formula & space group & case & theory & remark & vacuum work function [eV] \\
\hline
AgCuNiSn(10$\bar{1}$0) slab & R$\bar{3}$m & film thickness 6.3 Å & HSE & - & 4.5 \\
RhNiCuZn(110) slab & F$\bar{4}$3m & film thickness 10.2 Å & v2-sregTM & - & 5.0 \\
PtAl$_{2}$ & - & slab model of the (311) surface, thickness ≈ 7 Å, In substituted for the outermost Al & WC & - & 4.2 \\
Mg$_{4}$MnPd$_{5}$(110) slab & P4/mmm & film thickness 8.5 Å & HSE & not the ground state & 4.0 \\
SrPd2InSn & P4/nmm & (100) surface, 9.3 Å film & r²SCAN & - & 3.8 \\
MoNi$_{2}$Zn & - & slab model of the (110) surface, thickness ≈ 7 Å, W substituted for the outermost Mo & GGA-PBEsol & - & 4.6 \\
ordered InTe$_{0.5}$S$_{0.5}$ & - & neutral vacancy on the In sublattice (V$_{\mathrm{In}}$) (next to 1 In and 3 S) in a sheet, supercell size: 36 atoms & GGA-PBEsol & doubtful & 5.7 \\
full-Heusler MnFe$_{2}$Ge(110) slab & - & film thickness 4.0 Å & r²SCAN+SOC & - & 4.3 \\
SrPtGa$_{3}$(100) slab & Cmcm & film thickness 9.4 Å & r²SCAN+SOC & - & 3.9 \\
PdNiGe(10$\bar{1}$0) slab & P$\bar{6}$2m & film thickness 21.5 Å & HSE & - & 4.6 \\
TiPtSi$_{2}$(100) slab & Pmn2$_{1}$ & film thickness 10.0 Å & r²SCAN & - & 4.4 \\
Ti$_{2}$NbRu$_{3}$ & - & slab model of the (110) surface, approximately 9 Å thick, {110} in cubic notation & vdW-DF3-opt1 & - & 4.7 \\
W$_{5}$Ag(010) slab & Cmmm & film thickness 13.9 Å & GGA-PBEsol & - & 4.5 \\
TaVWSi$_{6}$(010) slab & Fmm2 & film thickness 7.9 Å & GGA-PBEsol & - & 4.3 \\
La3CSb & P63/mmc & (10-10) surface, 18.1 Å film & HSE & - & 3.0 \\
CrZn4 & - & (110) film, about 13 Å thick ({210} on the underlying cubic axes), with Ag for the outermost Zn & GGA-PBEsol & - & 4.3 \\